Simulation summary

rev-vdW-DF2 predicts that AlH3F* + TaF4* → TaHF4* + AlH2F* on Al3Ta(110) (Al termination) (remark: this method puts whole depositions too far uphill) has a reaction energy for separately adsorbed reactants and products of -0.24 eV.

r2SCAN+rVV10//rev-vdW-DF2 gives C2 dissociation (C2* → 2 C*) over Rh(111) (remark: not checked against measurements; the slab's lower magnetic state isn't used) a reaction energy for separately adsorbed reactants and products of -0.90 eV.